Computed values

Task: estimate the DFT-PBEsol result for Au₃SnBiSb in Cmcm (remark: doubtful: the cell and its end members may not have kept one structure).
Answer: mixing energy relative to Au₃SnSb₂ and Au₃SnBi₂ in the I4/mmm structure 5.548 meV per atom